We ran r²SCAN on MoCu₂Br₆ (space group R3̄, rhombohedral) (biaxially strained by -1.2% in the (0001) plane) and found that its density of states within about 0.2 eV of the Fermi level is 0.544 states/eV per atom, its spin polarisation near the Fermi level is 98.46 % and its largest spin moment on one atom is 1.984 μB.